Computed values

LaPdAl4 in Cmcm, (001) surface, terminated by half a layer of Al over Al and LaPdAl / DFT (r2SCAN) / vacuum work function: 4.0 eV
Sr3Sc2O6 in I4/mmm, point defect V_O, 8g (0, 0.5, 0.08) / r²SCAN with HSE06 band edges (remark: further charges may be stable) / PL FWHM (300 K, hole capture, initial charge +1): 0.67 eV